Computed values

Ga3Al3As2PSb3 in No. 159 was studied in DFT (PBE), where its ρ equals 4.430 g/cm³, its average nearest-neighbor distance equals 2.502 Å, its lattice constant a equals 7.239 Å and its lattice constant c equals 13.81 Å.